{"formula": "HfO2-covered GaAs(110)", "case": "Ga atom (bonded to 1 O at 1.98 Å and 3 As at 2.46 to 2.48 Å; 2.5 Å from the defect's centre; 1.0 Å into the GaAs from the interface) at an As dangling bond (backed by three Ga) (charge 0; spin moment 1 μB; 1.1 Å into the GaAs from the interface) in a stack", "xc": "HSE06 ΔSCF", "remark": "atoms' shifts narrowly missed their lab check; one small model of the interface; the mean of any spin-split line", "Ga 2p core-level shift relative to the mean binding energy inside defect-free GaAs [eV]": 0.34}
{"formula": "SiH3Cl(ads) → SiH2Cl(ads) + H(ads) on C54 TiSi2(111) (Si termination, N(CH3)2 precoverage 3.7 nm⁻²)", "case": "1.36 nm² surface supercell", "xc": "optB88-vdW//rev-vdW-DF2", "remark": "the same calculation in rev-vdW-DF2 missed its lab check on clean surfaces' barriers; any barrier to entering the layer is left out; no saddle, as the path falls straight to the products", "top of the proposed energy profile, with the gas-phase reactant as the zero of energy [eV]": -0.18}
{"formula": "heavily doped AlP (F-43m) with 1.56% substitution of P by Te ([Te] = 3.8×10²⁰ cm⁻³)", "case": "periodically doped with neutral impurities, r2SCAN cell parameters from before doping", "xc": "DFT (r2SCAN)", "remark": "not checked against measurements", "shift of the Fermi level relative to the conduction band edge due to spin-orbit coupling (rigid-band undoped host, same electron count) [eV]": 0.000}
{"formula": "ordered Hf0.5Zr0.5O2", "sg": "Pc, #7", "case": "O vacancy neighboring H in an interstitial position, O site, CN = 2 Hf + 1 Zr, ⟨d⟩ = 2.11 Å, M = 1 μB (q = +2) and 0 μB (q = +1), metastable geometry for q = +1", "xc": "DFT (r2SCAN)", "remark": "one charge is never the lowest (negative U); the pair isn't bound at some charges; the host also self-traps holes; such values missed their lab check", "FWHM at 0 K of the luminescence from hole capture by a centre of charge +1 [eV]": 0.47}
{"formula": "entrance-channel complex of the gas-phase TiHBr3 + BH3 → TiH2Br2 + BH2Br exchange reaction", "case": "multiplicity = 1", "xc": "ωB97X-D3(BJ)", "Mayer bond index of the additional H–B bond joining the two reactants": 0.66, "Hirshfeld charge of the first reactant fragment [e]": 0.09}
{"formula": "zinc-blende-type GaN alloyed with Mg and Ta at cation fractions of 16.7% and 8.33%, respectively", "case": "fully relaxed, single Ga36Mg8Ta4N48 SQS", "xc": "DFT (r2SCAN)", "remark": "not checked against measurements", "energy relative to the wurtzite phase [meV per formula unit]": 80.7}
{"formula": "Zr diffusion along the Σ7 (21-30)[0001] symmetric tilt grain boundary in hcp Ru", "xc": "DFT (PBEsol)", "remark": "the same calculation in r2SCAN missed its lab check", "diffusion barrier of the Zr_RuV_Ru pair along [0001] [eV]": 2.93, "diffusion barrier of the Zr_RuV_Ru pair along [4-510] [eV]": 4.11, "Zr interstitial(cy) migration barrier along [4-510] [eV]": 5.51}
{"formula": "amorphous 1:3:2 indium-gallium-zinc oxide", "case": "O atom (bonded to 1 In and 2 Ga; 3.75 Å from the defect) at an O vacancy (charge +2; the missing O was bonded to 1 In and 2 Ga; nearest metals In at 2.2 Å, Ga at 2.4 Å, Ga at 2.8 Å, Ga at 2.9 Å and Zn at 3.0 Å)", "xc": "HSE06 on r2SCAN geometries", "remark": "such values missed their lab check; a learned potential made the glass", "¹⁷O QCC (C_Q) [MHz]": 5.52}
{"formula": "cubic Al2Pt", "sg": "Fm-3m, #225", "case": "O at a vacancy trap on the Pt sublattice", "xc": "DFT (r2SCAN)", "remark": "not checked against measurements; the lowest interstitial has a host atom off its site, which may take a high barrier to reach; in the undisturbed crystal it would dissolve less, bind to vacancies more strongly and perhaps move faster", "common logarithm of the vacancy content per matrix atom that puts half of the O in O–vacancy complexes at 100 °C": -24.5, "common logarithm of the vacancy content per matrix atom that puts half of the O in O–vacancy complexes at 400 °C": -13.6, "common logarithm of the vacancy content per matrix atom that puts half of the O in O–vacancy complexes at 800 °C": -8.6}
{"formula": "m-HfO2", "case": "Lu at the Hf position neighboring Lu at the Hf position, spin magnetic moments of 1 and 0 μB in charge states -1 and -2, respectively, metastable in charge state -1", "xc": "DFT (r2SCAN)", "remark": "one charge is never the lowest (negative U); the pair isn't bound at some charges; such energies were too low in their lab check", "classical (Franck-Condon) emission energy for radiative electron capture at charge -1 [eV]": 3.98}
{"formula": "an extra S atom in amorphous WN", "case": "in one cell, at the highest saddle of the easiest endless path, with nearby atoms N 2.31, W 2.33, W 2.36, N 2.39, W 2.42, N 2.57, N 2.59, W 2.64, W 2.84 Å away, without zero-point energy", "xc": "RPBE on rescaled r2SCAN geometries", "remark": "not checked against measurements; an unconverged hop may be higher; for H in metallic glasses such barriers are mostly above the measured ones; a learned potential made the glass", "energy barrier to permeation per permeating atom measured from gas-phase S2 (S = 1) [eV]": 3.58, "activation energy for diffusion [eV]": 4.43}
{"formula": "NH2/NH-terminated β-Si3N4(10-10) (4.5 NH2/nm², 4.5 NH/nm²)", "case": "etch step (*N)3SiF + HF(g) + H2O(g) → (*N)2SiF2 + *NH + H2O(g) (HF breaking the Si-N back bond, with H2O as the proton's relay), 1.32 nm² supercell", "xc": "rev-vdW-DF2//r2SCAN+rVV10", "remark": "not checked against measurements", "E_rxn (non-interacting products minus non-interacting reactants) [eV]": -0.34, "energy of the separated products relative to the separated reactants for the best site found [eV]": -0.61}